{"formula": "CH3N(CH3)CH2CH2NCH3 adsorbed on Al-terminated NiAl(100)", "xc": "rev-vdW-DF2", "net Bader charge on the adsorbate [e]": -1.10, "work function change on adsorption (one adsorbate per 1.0 nm²) [eV]": -1.42, "highest harmonic wavenumber of the adsorbate [cm-1]": 3014}
{"formula": "shorted metal-ferroelectric-metal structure of Pca2_1 Hf0.5Zr0.5O2(001) with Mo(110) as top and bottom electrodes", "case": "8 cation planes thick, ordered alloy, bcc Mo strained to fit the film, abrupt single-domain model, polarization counted from cubic fluorite, with Pt in place of the metal of the electrode's first plane at its top interface, polarized toward the top interface", "xc": "r²SCAN+rVV10", "remark": "the same calculation in HSE06 missed its lab check; an electrode reconstructed", "electron barrier (interface that the polarization points away from) [eV]": 1.85, "electron barrier (interface that the polarization points toward) [eV]": 3.22, "hole barrier (interface that the polarization points away from) [eV]": 2.81, "hole barrier (interface that the polarization points toward) [eV]": 1.44}